First-principles data

crystal, space group, system, method, result
tetragonal HfTaC2, No. 129, "(100) surface, 8.0 Å thick film", PET-OMat-S (machine-learned potential), surface formation energy 3.09 J m-2
rhombohedral ZnSnO3, No. 160, -, optPBE-vdW, E_f -1.56 eV atom⁻¹